{"formula": "BaCa2GaO4F", "sg": "I4/mcm", "case": "-1% biaxial strain in the (001) plane", "xc": "DFT-HSE06", "out-of-plane strain ε⊥ for the (001) orientation [%]": 0.499}
{"formula": "Ag6PNbS8", "sg": "P-4m2", "xc": "DFT-HSE06", "calculated smallest direct gap [eV]": 2.696}
{"formula": "PbZnS2", "sg": "P4/mmm", "xc": "MACE-MPA-0 (machine-learned potential)", "cell volume per atom [A^3/atom]": 22.3}
{"formula": "tin disulfide (SnS2)", "sg": "Fd-3m", "xc": "TASK", "calculated smallest direct gap [eV]": 2.199, "observed": "SnS2 (CdI2 type (C6), P-3m1): smallest direct gap = 2.88 eV (direct transition, optical absorption)"}
{"formula": "Ru6Al4SiGe", "sg": "C2/m", "xc": "WC", "D(E) averaged from about 0.4 eV below to about 0.4 eV above EF [states/eV per atom]": 0.569}
{"formula": "MoTiY2CSi2", "sg": "Cm", "xc": "HSE12+SOC", "D(E) averaged from about 0.2 eV below to about 0.2 eV above EF [states/eV per atom]": 0.267}
{"formula": "In2TaTi3C2", "sg": "P3m1", "xc": "DFT-HSE06", "ΔEf [eV atom⁻¹]": -0.77}
{"formula": "Ba2ScC4", "sg": "I4/mmm", "xc": "TM", "ΔEf [eV atom⁻¹]": 1.30}
{"formula": "Hf4Ta3", "sg": "I4/mmm", "xc": "MACE-MPA-0 (machine-learned potential)", "remark": "without LO-TO splitting", "highest-frequency Γ mode without LO–TO splitting [1/cm]": 126}
{"formula": "ZnCd5S2Te4", "sg": "Cm", "xc": "SCAN", "calculated smallest direct gap [eV]": 0.790}
{"formula": "PbSnGe2", "sg": "Cm", "xc": "SevenNet-0 (machine-learned potential)", "cell volume per atom [A^3/atom]": 31.9}
{"formula": "GaW3C2", "sg": "P63/mmc", "xc": "DFT-PBEsol", "ΔEf [eV atom⁻¹]": 0.11}